compound; space group; case; theory; result
rhombohedral MgPtO3(11-20) slab; R3c; -; r²SCAN; "semilocal electron affinity 5.39 eV; semilocal ionisation energy 7.00 eV"
CuNbN2; R-3m; (01-12) surface; r²SCAN; surface energy 0.7 J/m²